NbW3Mo2 (P4/mmm, No. 123) by DFT (r2SCAN) → lattice constant a 3.178 Å, lattice constant c 9.568 Å
SrGa2B2O7 (R32, No. 155), Ge dopant on a Ga site (Ge_Ga), Ge doping level: 25% by DFT (r2SCAN) (remark: doubtful) → net spin moment of the cell 0.440 μB, largest spin moment on one atom 0.077 μB
BeZn3Te4 (I-42m, No. 121), P dopant on a Te site (P_Te), 1 out of 16 by hybrid DFT (HSE06) → calculated widest gap near the Fermi level 2.650 eV, calculated gap between filled and empty levels 0.000 eV
wurtzite-derived Mg2PN3, Mn dopant on a Mg site (Mn_Mg), 1 out of 16 by DFT-PBEsol → net spin moment of the cell 5 μB, largest spin moment on one atom 3.933 μB